DFT results

Within r²SCAN, ZrNbNi₆ in P6̄m2 is found to have a theoretical band gap of 0.00 eV. RbLiCaBr₄ in P2₁/m was studied in HSE06, where its theoretical band gap equals 5.37 eV. Within r²SCAN+rVV10, SrTe₃ in P4̄2₁m is found to have a theoretical band gap of 0.85 eV. Within r²SCAN, Zr2Ni3Ga5 in Cmc21 is found to have a theoretical band gap of 0.00 eV. C9H14N2O6 in P21 was studied in HSE06, where its theoretical band gap equals 5.75 eV. Cs₄Ca₃InCl₁₂ in Im3̄m was studied in HSE06, where its theoretical band gap equals 1.02 eV. Ba3Y2O6 in Pbam was studied in HSE06, where its theoretical band gap equals 4.00 eV. Within r²SCAN, YFe2As2 in I4/mmm is found to have a theoretical band gap of 0.00 eV.